compound, symmetry, method, result
Ba8ZnGe2, C2/m, DFT-r2SCAN, number of electrons in occupied 4p states per Ge atom 4.3; barycentre of the filled part of the Ge 4p band referenced to the Fermi energy -1.42 eV
EuPdGa3, Cmcm, DFT-r2SCAN, number of electrons in occupied 4s states per Ga atom 1.0; barycentre of the filled part of the Ga 4s band referenced to the Fermi energy -6.43 eV; number of electrons in occupied 4p states per Ga atom 2.0; barycentre of the filled part of the Ga 4p band referenced to the Fermi energy -3.14 eV
Ag3OsBr9, Cc, r2SCAN+rVV10, number of electrons in occupied 4d states per Ag atom 9.8; barycentre of the filled part of the Ag 4d band referenced to the Fermi energy -3.11 eV; number of electrons in occupied 5d states per Os atom 6.2; barycentre of the filled part of the Os 5d band referenced to the Fermi energy -3.50 eV; number of electrons in occupied 4p states per Br atom 5.3; barycentre of the filled part of the Br 4p band referenced to the Fermi energy -2.65 eV
MgHfZr2, R3m, DFT-r2SCAN, number of electrons in occupied 5d states per Hf atom 3.0; barycentre of the filled part of the Hf 5d band referenced to the Fermi energy -1.56 eV; number of electrons in occupied 4d states per Zr atom 3.2; barycentre of the filled part of the Zr 4d band referenced to the Fermi energy -1.37 eV
Y2Rh5Zn2Sb, P4/mbm, DFT-r2SCAN, number of electrons in occupied 5s states per Sb atom 1.5; barycentre of the filled part of the Sb 5s band referenced to the Fermi energy -10.28 eV; number of electrons in occupied 5p states per Sb atom 3.3; barycentre of the filled part of the Sb 5p band referenced to the Fermi energy -4.02 eV
Nb2AuSn, P4/mmm, DFT-r2SCAN, number of electrons in occupied 4d states per Nb atom 4.4; barycentre of the filled part of the Nb 4d band referenced to the Fermi energy -2.29 eV; number of electrons in occupied 5d states per Au atom 9.5; barycentre of the filled part of the Au 5d band referenced to the Fermi energy -5.57 eV; number of electrons in occupied 5s states per Sn atom 1.3; barycentre of the filled part of the Sn 5s band referenced to the Fermi energy -8.78 eV
Ba3AlSn3, C2/m, DFT-r2SCAN, number of electrons in occupied 5p states per Ba atom 6.0; barycentre of the filled part of the Ba 5p band referenced to the Fermi energy -14.17 eV; number of electrons in occupied 3p states per Al atom 2.3; barycentre of the filled part of the Al 3p band referenced to the Fermi energy -3.09 eV; number of electrons in occupied 5s states per Sn atom 1.6; barycentre of the filled part of the Sn 5s band referenced to the Fermi energy -7.14 eV
Sr2GaRhO5, Cmc21, DFT-r2SCAN, number of electrons in occupied 2p states per O atom 5.1; centre of gravity of the occupied O 2p states with respect to the top of the valence band -3.33 eV
TiMoCo6, Pmm2, DFT-r2SCAN, number of electrons in occupied 3d states per Ti atom 3.0; barycentre of the filled part of the Ti 3d band referenced to the Fermi energy -2.29 eV; number of electrons in occupied 4d states per Mo atom 5.5; barycentre of the filled part of the Mo 4d band referenced to the Fermi energy -3.06 eV; number of electrons in occupied 3d states per Co atom 7.8; barycentre of the filled part of the Co 3d band referenced to the Fermi energy -2.56 eV
CaCo(SeO4)2, R-3, r2SCAN+U, number of electrons in occupied 3d states per Co atom 7.2; centre of gravity of the occupied Co 3d states with respect to the top of the valence band -2.18 eV; number of electrons in occupied 4p states per Se atom 1.4; centre of gravity of the occupied Se 4p states with respect to the top of the valence band -6.14 eV; number of electrons in occupied 2p states per O atom 4.9; centre of gravity of the occupied O 2p states with respect to the top of the valence band -3.07 eV
Cs2TiPo3, Cmcm, r2SCAN+rVV10, number of electrons in occupied 5p states per Cs atom 6.0; centre of gravity of the occupied Cs 5p states with respect to the top of the valence band -9.26 eV; number of electrons in occupied 3d states per Ti atom 2.7; centre of gravity of the occupied Ti 3d states with respect to the top of the valence band -1.90 eV; number of electrons in occupied 6p states per Po atom 4.8; centre of gravity of the occupied Po 6p states with respect to the top of the valence band -1.96 eV
Cs2NaFeF6, Fm-3m, r2SCAN+U, number of electrons in occupied 5p states per Cs atom 5.9; centre of gravity of the occupied Cs 5p states with respect to the top of the valence band -4.64 eV; number of electrons in occupied 3d states per Fe atom 5.5; centre of gravity of the occupied Fe 3d states with respect to the top of the valence band -4.91 eV; number of electrons in occupied 2p states per F atom 5.8; centre of gravity of the occupied F 2p states with respect to the top of the valence band -1.64 eV
La6IrPd2, P21/c, DFT-r2SCAN, number of electrons in occupied 5d states per La atom 2.1; barycentre of the filled part of the La 5d band referenced to the Fermi energy -1.70 eV; number of electrons in occupied 4f states per La atom 0.1; barycentre of the filled part of the La 4f band referenced to the Fermi energy -2.00 eV; number of electrons in occupied 5d states per Ir atom 7.9; barycentre of the filled part of the Ir 5d band referenced to the Fermi energy -3.09 eV
La2AgGa3Al4, P-4m2, DFT-r2SCAN, number of electrons in occupied 4s states per Ga atom 1.0; barycentre of the filled part of the Ga 4s band referenced to the Fermi energy -7.29 eV; number of electrons in occupied 4p states per Ga atom 2.3; barycentre of the filled part of the Ga 4p band referenced to the Fermi energy -3.34 eV; number of electrons in occupied 3p states per Al atom 2.0; barycentre of the filled part of the Al 3p band referenced to the Fermi energy -3.57 eV
La2FeCo2, Immm, DFT-r2SCAN, number of electrons in occupied 3d states per Co atom 7.9; barycentre of the filled part of the Co 3d band referenced to the Fermi energy -1.82 eV
RbAlP2S7, C2, r2SCAN+rVV10, number of electrons in occupied 4p states per Rb atom 6.0; centre of gravity of the occupied Rb 4p states with respect to the top of the valence band -9.89 eV; number of electrons in occupied 3p states per Al atom 1.7; number of electrons in occupied 3p states per P atom 2.8; number of electrons in occupied 3p states per S atom 4.6; centre of gravity of the occupied S 3p states with respect to the top of the valence band -2.29 eV
YNi2AsN, Cmcm, DFT-r2SCAN, number of electrons in occupied 4p states per As atom 3.8; barycentre of the filled part of the As 4p band referenced to the Fermi energy -4.99 eV; number of electrons in occupied 2p states per N atom 4.2; barycentre of the filled part of the N 2p band referenced to the Fermi energy -3.90 eV
Cs2VBr4F2, C2/m, r2SCAN+U+rVV10, number of electrons in occupied 5p states per Cs atom 6.0; centre of gravity of the occupied Cs 5p states with respect to the top of the valence band -6.67 eV; number of electrons in occupied 3d states per V atom 3.0; centre of gravity of the occupied V 3d states with respect to the top of the valence band -2.91 eV; number of electrons in occupied 4p states per Br atom 5.5; centre of gravity of the occupied Br 4p states with respect to the top of the valence band -1.23 eV
Sc6IrPt5, Cmmm, DFT-r2SCAN, number of electrons in occupied 3d states per Sc atom 1.8; barycentre of the filled part of the Sc 3d band referenced to the Fermi energy -3.13 eV; number of electrons in occupied 5d states per Ir atom 8.1; barycentre of the filled part of the Ir 5d band referenced to the Fermi energy -2.96 eV; number of electrons in occupied 5d states per Pt atom 9.0; barycentre of the filled part of the Pt 5d band referenced to the Fermi energy -3.87 eV
NbFeRuIr, Pmmm, DFT-r2SCAN, number of electrons in occupied 4d states per Nb atom 4.2; barycentre of the filled part of the Nb 4d band referenced to the Fermi energy -3.35 eV; number of electrons in occupied 3d states per Fe atom 6.5; barycentre of the filled part of the Fe 3d band referenced to the Fermi energy -3.03 eV; number of electrons in occupied 4d states per Ru atom 7.4; barycentre of the filled part of the Ru 4d band referenced to the Fermi energy -2.70 eV
CrIrBe4, F-43m, DFT-r2SCAN, number of electrons in occupied 3d states per Cr atom 4.9; barycentre of the filled part of the Cr 3d band referenced to the Fermi energy -2.40 eV; number of electrons in occupied 5d states per Ir atom 7.8; barycentre of the filled part of the Ir 5d band referenced to the Fermi energy -3.76 eV
Ag6GaAl, R-3, DFT-r2SCAN, number of electrons in occupied 4d states per Ag atom 9.8; barycentre of the filled part of the Ag 4d band referenced to the Fermi energy -5.02 eV; number of electrons in occupied 4s states per Ga atom 1.5; barycentre of the filled part of the Ga 4s band referenced to the Fermi energy -6.17 eV; number of electrons in occupied 4p states per Ga atom 2.5; barycentre of the filled part of the Ga 4p band referenced to the Fermi energy -3.10 eV
TiCuGe, P-62m, DFT-r2SCAN, number of electrons in occupied 3d states per Ti atom 3.0; barycentre of the filled part of the Ti 3d band referenced to the Fermi energy -1.96 eV; number of electrons in occupied 3d states per Cu atom 9.7; barycentre of the filled part of the Cu 3d band referenced to the Fermi energy -3.97 eV; number of electrons in occupied 4s states per Ge atom 1.4; barycentre of the filled part of the Ge 4s band referenced to the Fermi energy -9.75 eV
Sc5Bi3, Pnma, DFT-r2SCAN, number of electrons in occupied 3d states per Sc atom 1.9; barycentre of the filled part of the Sc 3d band referenced to the Fermi energy -1.60 eV; number of electrons in occupied 6s states per Bi atom 1.6; barycentre of the filled part of the Bi 6s band referenced to the Fermi energy -11.65 eV; number of electrons in occupied 6p states per Bi atom 4.0; barycentre of the filled part of the Bi 6p band referenced to the Fermi energy -3.26 eV
Na2MgNiF6, P21/c, r2SCAN+U, number of electrons in occupied 3d states per Ni atom 8.1; centre of gravity of the occupied Ni 3d states with respect to the top of the valence band -1.38 eV; number of electrons in occupied 2p states per F atom 5.8; centre of gravity of the occupied F 2p states with respect to the top of the valence band -2.61 eV
FePO4·H2O, C2/c, r2SCAN+U, number of electrons in occupied 3d states per Fe atom 5.6; centre of gravity of the occupied Fe 3d states with respect to the top of the valence band -6.07 eV; number of electrons in occupied 1s states per H atom 0.4; centre of gravity of the occupied H 1s states with respect to the top of the valence band -7.90 eV; number of electrons in occupied 3p states per P atom 1.0; centre of gravity of the occupied P 3p states with respect to the top of the valence band -5.20 eV
C8H10FeN4O6S2, P-1, r2SCAN+rVV10, number of electrons in occupied 3d states per Fe atom 6.2; centre of gravity of the occupied Fe 3d states with respect to the top of the valence band -2.93 eV; number of electrons in occupied 2p states per C atom 2.0; centre of gravity of the occupied C 2p states with respect to the top of the valence band -7.20 eV; number of electrons in occupied 2p states per O atom 4.8; centre of gravity of the occupied O 2p states with respect to the top of the valence band -5.96 eV
Pd5Ga2Ge, Pbam, DFT-r2SCAN, number of electrons in occupied 4d states per Pd atom 9.3; barycentre of the filled part of the Pd 4d band referenced to the Fermi energy -3.53 eV; number of electrons in occupied 4s states per Ga atom 1.2; barycentre of the filled part of the Ga 4s band referenced to the Fermi energy -7.30 eV; number of electrons in occupied 4p states per Ga atom 2.1; barycentre of the filled part of the Ga 4p band referenced to the Fermi energy -4.03 eV
Ti4RhC2S, P-6m2, DFT-r2SCAN, number of electrons in occupied 3p states per S atom 4.6; barycentre of the filled part of the S 3p band referenced to the Fermi energy -5.19 eV
K2TcCl6, Fm-3m, r2SCAN+rVV10, number of electrons in occupied 3p states per K atom 6.0; centre of gravity of the occupied K 3p states with respect to the top of the valence band -12.11 eV; number of electrons in occupied 4d states per Tc atom 5.1; centre of gravity of the occupied Tc 4d states with respect to the top of the valence band -2.90 eV; number of electrons in occupied 3p states per Cl atom 5.5; centre of gravity of the occupied Cl 3p states with respect to the top of the valence band -2.19 eV
SrBiCuTe3, P21/m, r2SCAN+rVV10, number of electrons in occupied 6s states per Bi atom 2.0; centre of gravity of the occupied Bi 6s states with respect to the top of the valence band -11.27 eV; number of electrons in occupied 6p states per Bi atom 2.5; number of electrons in occupied 3d states per Cu atom 9.9; centre of gravity of the occupied Cu 3d states with respect to the top of the valence band -2.26 eV; number of electrons in occupied 5s states per Te atom 1.8
Na3VO3S, R3c, DFT-r2SCAN, number of electrons in occupied 3d states per V atom 3.1; centre of gravity of the occupied V 3d states with respect to the top of the valence band -3.09 eV; number of electrons in occupied 2p states per O atom 4.9; centre of gravity of the occupied O 2p states with respect to the top of the valence band -2.32 eV; number of electrons in occupied 3p states per S atom 5.0; centre of gravity of the occupied S 3p states with respect to the top of the valence band -0.66 eV